compound  case  theory  remark  result
Cu/o-Hf0.5Zr0.5O2/Cu stack in short circuit ((001)-oriented Pca2_1 film, (111)-oriented metal)  8 cation planes thick, ordered alloy, fcc Cu strained to fit the film, abrupt single-domain model, polarization counted from cubic fluorite, polarized from bottom to top, with one O moved from the film's outermost layer into the electrode at the top interface, one per 79 Å², neutral cell, planes counted from the interface that the polarization points away from  r2SCAN+rVV10  not checked against measurements  N(E_F) in cation plane 7 0.0055 per eV per cation; N(E_F) in cation plane 8 0.11 per eV per cation
short-circuited Hf(0001)/wurtzite Al0.75Y0.25N(0001)/Hf(0001) capacitor  8 cation planes thick, ordered alloy with zigzag chains of the minority cation, hcp Hf strained to the film, single domain, planes numbered from the interface P points away from  r2SCAN+rVV10  not checked against measurements; the electrode is strained by up to 5.0%; an interface reacted  N(E_F) in cation plane 7 0.031 per eV per cation; N(E_F) in cation plane 8 0.078 per eV per cation
Mo/o-ZrO2/Mo stack in short circuit ((001)-oriented Pca2_1 film, (110)-oriented metal)  8 cation planes thick, bcc Mo strained to fit the film, abrupt single-domain model, polarization counted from cubic fluorite, with 1/2 O removed for each outermost cation at its top interface, polarized toward the top interface, planes counted from the interface that the polarization points away from  r2SCAN+rVV10  not checked against measurements  N(E_F) in cation plane 7 0.021 per eV per cation; N(E_F) in cation plane 8 0.23 per eV per cation
short-circuited Mo(110)/wurtzite Al0.67Sc0.33N(0001)/Mo(110) capacitor  8 cation planes thick, ordered alloy with zigzag chains of the rarer cation, bcc Mo strained to fit the film, abrupt single-domain model, with 1/3 N removed for each outermost cation at its top interface, polarized away from the top interface, planes counted from the interface that the polarization points away from  r2SCAN+rVV10  not checked against measurements  N(E_F) in cation plane 7 0.011 per eV per cation; N(E_F) in cation plane 8 0.052 per eV per cation
MFM capacitor of tetragonal (P4mm) PbZr0.5Ti0.5O3 (001) with its Ni-terminated NiAl(001) top and bottom electrodes shorted  17 cation planes thick, ending in PbO, ordered alloy, CsCl-type NiAl strained to fit the film, abrupt single-domain model, planes counted from the interface that the polarization points away from  r2SCAN+rVV10  not checked against measurements  N(E_F) in cation plane 7 1.5e-06 per eV per cation; N(E_F) in cation plane 8 1.8e-06 per eV per cation; N(E_F) in cation plane 9 3.3e-06 per eV per cation; N(E_F) in cation plane 10 1.9e-06 per eV per cation; N(E_F) in cation plane 11 3.8e-05 per eV per cation; N(E_F) in cation plane 12 5.2e-05 per eV per cation
a shorted capacitor of polar (Pca21) Hf0.5Zr0.5O2 (001) between Mo(110) electrodes  8 cation planes thick, ordered alloy, bcc Mo strained to fit the film, abrupt single-domain model, polarization counted from cubic fluorite, polarized from bottom to top, with one added O atom between cation planes 6 and 7 from the bottom, one per 79 Å², neutral cell, planes counted from the interface that the polarization points away from  r2SCAN+rVV10  not checked against measurements  N(E_F) in cation plane 7 0.0069 per eV per cation; N(E_F) in cation plane 8 0.15 per eV per cation